{"formula": "SiGeO4", "sg": "P21, monoclinic", "xc": "DFT (PBEsol)", "formation energy [eV per atom]": -2.3}